Task: estimate the SevenNet-l3i5 (machine-learned potential) result for Ir2Cu2SO5 (Cm) (remark: doubtful: it relaxed to a cell whose proportions differ from the given one's by over 8%).
Answer: formation energy -0.5 eV/atom

Task: estimate the PBEsol result for GeSi5 (001) (P2/c) (film thickness: 12.3 Å, termination: H) (remark: doubtful: the cells may differ in a second way, such as a distortion that only some of them made, so their differences needn't come from the stated change).
Answer: electron affinity 3.9 eV

Q: What does HSE06 give for YScSi (100) (I4/mmm) (4.2 Å thick) (remark: doubtful: it includes the strain energy of another functional's geometry)?
A: The surface energy is 1.2 J/m2.

Task: estimate the PET-OMat-S (machine-learned potential) result for Ni3PdPt4Sn4 (Cm).
Answer: bulk modulus 120 GPa

Task: estimate the PBEsol result for a (11-20) film of LaYO2 (about 13 Å thick (on the ordered crystal's own axes), with Lu for the outermost La).
Answer: work function 2.6 eV

Q: What does HISS give for Cs2AgVS4 (010) (Fddd) (10.5 Å thick)?
A: The electron affinity is 3.2 eV.

Q: What does HISS give for a sheet of PdSnSe4 (C2/m) (thickness of 2 layers)?
A: The electron affinity is 5.0 eV.

Task: estimate the PBEsol result for Sc2IrO6 (001) (P42/mnm) (4.7 Å thick).
Answer: density of states within about 0.2 eV of the Fermi level 0.712 states/eV per atom

Task: estimate the PET-MAD-S 1.6 (machine-learned potential) result for Mg3Ge2 (100) (P43212) (8.0 Å thick).
Answer: surface energy 0.6 J/m2

Q: What does HSE06 give for Fe incorporated on the Cr sublattice (FeCr) in NbCrPt6 (P4/mmm) (1/4 substitution)?
A: The density of states within about 0.4 eV of the Fermi level is 0.352 states/eV per atom, the spin polarisation near the Fermi level is 0.45 %, the net spin moment of the cell is 17.17 μB and the largest spin moment on one atom is 3.922 μB.

Q: What does r2SCAN give for ThCr2Si2-type SrRh2As2?
A: The volume is 20 Å³/atom.

Task: estimate the PBEsol result for a neutral Tl vacancy defect (VTl) in TlPdF3 (Pm-3m) (supercell size: 40 atoms).
Answer: density of states within about 0.4 eV of the Fermi level 0.270 states/eV per atom

Task: estimate the r2SCAN result for the (11-20) surface of Ru5Ni3 (P-6m2) (4.0 Å film).
Answer: surface energy 3.0 J/m2

Task: estimate the r2SCAN result for the (100) surface of Cu2O (Cmcm) (11.0 Å film).
Answer: surface energy 0.5 J/m2

Task: estimate the optPBE-vdW result for a neutral Sb-on-Al antisite (site 4 of 5) in InAl5P5Sb (Cm) (36-atom cell, from the pure elements).
Answer: formation energy 2.4 eV

Task: estimate the HSE06 result for a neutral Al-on-In antisite defect (AlIn) (site 7 of 7) in In7AlP6As2 (R3m) (supercell size: 48 atoms).
Answer: calculated widest gap near the Fermi level 1.124 eV and calculated gap between filled and empty levels 1.124 eV

Task: estimate the r2SCAN+D3(BJ) result for the (100) surface of Cu8In (I4/mmm) (7.8 Å film).
Answer: surface energy 2.1 J/m2

Q: What does HSE06 give for FeCr2Se4 (010) (C2/m) (3.6 Å thick)?
A: The largest spin moment on one atom is 3.519 μB.

Q: What does r2SCAN+SOC give for BaZrPd2Sb2 (10-10) (P-3m1) (11.8 Å thick) (remark: doubtful: it includes the strain energy of another functional's geometry)?
A: The surface energy is 1.0 J/m2.

Task: estimate the HSE06 result for Li incorporated on the Zn sublattice (LiZn) in Ir3CuZn4 (I4/mmm) (with 12.5% lithium).
Answer: density of states within about 0.4 eV of the Fermi level 0.330 states/eV per atom

Q: What does r2SCAN+rVV10 give for Sc2Ni3Zn (10-10) (P63/mmc) (12.9 Å thick)?
A: The work function is 3.6 eV.

Q: What does PBEsol give for CsClF2 (Pnnm)?
A: The transverse speed of sound in a polycrystal is 0.981 km/s and the elastic Debye temperature is 111.0 K.

Q: What does r2SCAN give for Ta2RuSi2 (C2/m)?
A: The lattice constant a is 9.806 Å, the lattice constant b is 3.835 Å, the lattice constant c is 9.067 Å, the density is 11.52 g/cm³, the mean distance to the nearest neighbour is 2.439 Å and the β of the conventional cell is 118.6 °.

Q: What does HSE06 give for Ti2N (11-20) (P-31m) (10.2 Å thick)?
A: The work function is 3.2 eV.

Q: What does PBEsol give for Cd substituting for Ag in AgInTe2 (I-42d) (1 in 8)?
A: The substitution energy is 0.2 eV.

Q: What does r2SCAN give for CdSn4Se5 (I4/m) (remark: doubtful: the gap is so narrow that the bands may be crossed or inverted)?
A: The calculated smallest direct gap is 0.428 eV.

Task: estimate the PBEsol result for MgScRhPd (110) (F-43m) (4.5 Å thick).
Answer: surface energy 1.4 J/m2

Q: What does PET-OMat-S (machine-learned potential) give for a sheet of VTeSe4 (C2/m) (layer number N = 1) (remark: doubtful: it includes the strain energy of another functional's geometry)?
A: The formation energy is -0.3 eV/atom.

Q: What does GAM give for the (110) surface of ZrTi2Ru3 (P4/mmm) (8.8 Å film)?
A: The density of states within about 0.2 eV of the Fermi level is 0.765 states/eV per atom.

Task: estimate the r2SCAN result for a neutral S-on-W antisite defect (SW) in a sheet of WMoS3Se (36-atom simulation cell, with respect to the elemental phases).
Answer: formation energy 6.0 eV

Q: What does PET-OMAD-S (machine-learned potential) give for Ca5Mg4Y (101) (P4/mmm) (11.4 Å thick)?
A: The surface energy is 0.6 J/m2.

Q: What does N12 give for HgSnSe (P3m1)?
A: The calculated widest gap near the Fermi level is 0.337 eV and the calculated gap between filled and empty levels is 0.337 eV.